Computed values

Mo2GaC MAX phase in P63/mmc, +1% biaxial strain in the (0001) plane by HSE06 (remark: without LO-TO splitting) => highest Γ-point phonon frequency 628 cm^-1
monoclinic WMo<sub>2</sub>S<sub>2</sub>Se<sub>4</sub> in Cm, monoclinic by GFN1-xTB (tight binding) => B<sub>0</sub> 52 GPa
tetragonal Mn<sub>2</sub>B in I4/mcm, tetragonal, +2% equibiaxial strain in (100), other strain components zero by r²SCAN (remark: without LO-TO splitting) => highest Γ-point phonon frequency 602 cm^-1
tetragonal CdSiN<sub>2</sub> in I-42d, tetragonal by r²SCAN (remark: without LO-TO splitting) => highest Γ-point phonon frequency 923 cm^-1
tetragonal MgZn<sub>2</sub>SSe<sub>2</sub> in I-4m2, tetragonal, +1% biaxial strain parallel to (100) by N12-SX => calculated band gap 3.08 eV
trigonal PSeCl in P3m1, trigonal by rVV10 => lowest zone-centre optic mode frequency (negative when imaginary) 97.89 cm^-1
hexagonal CdHfZn<sub>4</sub> in P6/mmm, hexagonal by PET-OMAD-S (machine-learned potential) => lowest zone-centre optic mode frequency (negative when imaginary) 85.27 cm^-1
orthorhombic NaBiHf<sub>2</sub>O<sub>6</sub> in Imm2, orthorhombic, uniaxial strain ε = -2% along [001] by evGW0@PBEsol => calculated band gap 4.19 eV
rhombohedral Nb<sub>3</sub>Mo<sub>3</sub>AlSn in R3, rhombohedral by HSE06 => mean atomic volume 16.7 Å³ per atom
Y3GaSe2 in Immm, -2% biaxial strain in the (001) plane by HSE06 => average DOS within approximately ±0.2 eV of the Fermi level 0.158 states/eV per atom, E(ε) − E(0) 8.925 meV atom⁻¹, average of the two in-plane principal stresses (tension taken as positive) -2.988 GPa
rhombohedral ordered Cd<sub>0.75</sub>Hg<sub>0.25</sub>S<sub>0.5</sub>Se<sub>0.5</sub> in R3m, rhombohedral by HSE06 => mean atomic volume 27.3 Å³ per atom
tetragonal TiNi<sub>4</sub> in I4/m, tetragonal by rev-vdW-DF2 => average DOS within approximately ±0.2 eV of the Fermi level 1.291 states/eV per atom
rhombohedral InGaSSe<sub>2</sub> in R3m, rhombohedral by r²SCAN => calculated band gap 1.02 eV
orthorhombic Cu<sub>2</sub>SiS<sub>3</sub> in Cmc2<sub>1</sub>, orthorhombic, -3% equibiaxial strain in (001), other strain components zero by PBE0-1/3 => calculated band gap 3.74 eV [expt.: unstrained Cu2SiS3 (phase not stated): band gap 2.56 eV]
trigonal Mo<sub>3</sub>ZrSe<sub>8</sub> in P-3m1, trigonal by SOGGA (remark: doubtful: it includes the strain energy of another functional's geometry) => heat of formation -0.61 eV per atom
trigonal ordered Ga<sub>2.5</sub>Al<sub>0.5</sub>NP<sub>2</sub> in P3m1, trigonal by LDA (remark: doubtful: it includes the strain energy of another functional's geometry) => heat of formation -0.31 eV per atom
romarchite (SnO) by r2SCAN+D3(BJ) => lowest zone-centre optic mode frequency (negative when imaginary) 116.3 cm^-1
tetragonal ordered Hf<sub>0.5</sub>Zr<sub>0.5</sub>VGe in I4mm, tetragonal by MACE-MPA-0 (machine-learned potential) => B<sub>0</sub> 143 GPa
rhombohedral MgAl<sub>4</sub>As<sub>4</sub>Se in R3m, rhombohedral by PBEsol => lowest zone-centre optic mode frequency (negative when imaginary) 37.99 cm^-1, mean electronic dielectric constant ε<sub>∞</sub> 8.576, n<sub>∞</sub> (orientational average) 2.929, birefringence (n<sub>e</sub> − n<sub>o</sub>) -0.067
tetragonal Pb<sub>2</sub>ClF<sub>5</sub> in I4mm, tetragonal by LDA => mean atomic volume 23.3 Å³ per atom
rhombohedral MgIn<sub>2</sub>GeO<sub>6</sub> in R-3, rhombohedral by r²SCAN => electron effective mass 0.26 m₀
triclinic Cu<sub>2</sub>CdGeSe<sub>2</sub>S<sub>2</sub> in P1, triclinic by HSE06 => heat of formation -0.49 eV per atom
rhombohedral AlCu<sub>3</sub> in R-3m, rhombohedral by MACE-MPA-0 (machine-learned potential) => mean atomic volume 12.5 Å³ per atom
cubic NbIrAgAl in F-43m, cubic by PET-OMat-S (machine-learned potential) => lowest zone-centre optic mode frequency (negative when imaginary) 88.86 cm^-1
rhombohedral ordered NaSn<sub>0.5</sub>Ge<sub>0.5</sub>Br<sub>3</sub> in R3, rhombohedral by PBEsol => heat of formation -1.14 eV per atom
LiSrZnF6 in P312 by r²SCAN => mean atomic volume 13.3 Å³ per atom
orthorhombic AgBTeSe in I2<sub>1</sub>2<sub>1</sub>2<sub>1</sub>, orthorhombic by r2SCAN+rVV10 => mean atomic volume 21.2 Å³ per atom
trigonal SrWF<sub>6</sub> in P312, trigonal by r2SCAN+SOC => heat of formation -3.09 eV per atom
CsScSe2 in R3m by r²SCAN => electron effective mass 0.66 m₀
TlK4CuO2S in P4/mmm by MACE-MPA-0 (machine-learned potential) => heat of formation -0.98 eV per atom
tetragonal LaNiBN in P4/nmm, tetragonal by PBEsol => heat of formation -1.05 eV per atom
rhombohedral ScSbO<sub>3</sub> in R3m, rhombohedral by PET-OMat-S (machine-learned potential) => lowest zone-centre optic mode frequency (negative when imaginary) 172.6 cm^-1